Computed values

ZrMnRbSe₃ [Cmcm] by r²SCAN+rVV10 → formation energy per atom -1.39 eV atom⁻¹
MgGa2SnO6 [R3] by DFT-r2SCAN → formation energy per atom -2.18 eV atom⁻¹
In₄AuAg₃Ba₂ [P4̄m2] by DFT-r2SCAN → formation energy per atom -0.42 eV atom⁻¹
K2Cu3MgF12 [R-3m] by DFT-r2SCAN → formation energy per atom -2.42 eV atom⁻¹
ZnPd₂Ta [P4/mmm] by DFT-r2SCAN → formation energy per atom -0.45 eV atom⁻¹
Ni₆Mg₅Ge [Immm] by DFT-r2SCAN → formation energy per atom -0.16 eV atom⁻¹
Cu₃Zr₂Sc₃ [Immm] by DFT-r2SCAN → formation energy per atom -0.15 eV atom⁻¹
Tm₅Si₂Sb₂ [Cmce] by DFT-r2SCAN → formation energy per atom -1.05 eV atom⁻¹
InPdBa₄ [P2₁/m] by DFT-r2SCAN → formation energy per atom -0.39 eV atom⁻¹
Al₂Nb₃HfC₂ [P3m1] by DFT-r2SCAN → formation energy per atom -0.64 eV atom⁻¹
C2H3AgN3O4Re [P-1] by r²SCAN+rVV10 → formation energy per atom -0.63 eV atom⁻¹
CaRuSi [P4/nmm] by DFT-r2SCAN → formation energy per atom -0.72 eV atom⁻¹
Pd₃YSi [P4mm] by DFT-r2SCAN → formation energy per atom -0.89 eV atom⁻¹
PaCuPb₂S₅ [Cmc2₁] by DFT-r2SCAN → formation energy per atom -1.07 eV atom⁻¹
Ir₃Y₇ [P6₃mc] by DFT-r2SCAN → formation energy per atom -0.69 eV atom⁻¹
NpCdRa₂O₆ [Fm3̄m] by DFT-r2SCAN → formation energy per atom -2.83 eV atom⁻¹
SnSiO₃ [R3̄] by r²SCAN+rVV10 → formation energy per atom -2.37 eV atom⁻¹
CoAgTlBr₄ [I4̄] by r²SCAN+U+rVV10 → formation energy per atom -0.61 eV atom⁻¹
Ba₆GeP₂ [C2/m] by r²SCAN+rVV10 → formation energy per atom -0.82 eV atom⁻¹
Ni₂BiO₄ [Fd3̄m] by r²SCAN+U → formation energy per atom -1.16 eV atom⁻¹
Al₂Au₄TiSc [P4/mmm] by DFT-r2SCAN → formation energy per atom -0.61 eV atom⁻¹
MnScInTe3 [Cmcm] by r²SCAN+rVV10 → formation energy per atom -0.83 eV atom⁻¹
MoVTi₂ [Fm3̄m] by DFT-r2SCAN → formation energy per atom -0.05 eV atom⁻¹
Zn₂Ir₂W [Cmmm] by DFT-r2SCAN → formation energy per atom -0.25 eV atom⁻¹
La3SbTe2 [C2/c] by r²SCAN+rVV10 → formation energy per atom -1.77 eV atom⁻¹
Bi₃CsSe₅ [Pnma] by r²SCAN+rVV10 → formation energy per atom -0.68 eV atom⁻¹
MnTl₂GeF₆ [Fm3̄m] by r²SCAN+U → formation energy per atom -2.27 eV atom⁻¹
Zr2TiNi3PdAs4 [Pm] by DFT-r2SCAN → formation energy per atom -0.82 eV atom⁻¹
ZrBa₂H₈ [Pnma] by DFT-r2SCAN → formation energy per atom -0.60 eV atom⁻¹
CuY₂Ge₆ [Amm2] by DFT-r2SCAN → formation energy per atom -0.44 eV atom⁻¹
C₁₀H₆N₂O₂ [P1̄] by r²SCAN+rVV10 → formation energy per atom -0.02 eV atom⁻¹
PdTbGe [Imm2] by DFT-r2SCAN → formation energy per atom -1.06 eV atom⁻¹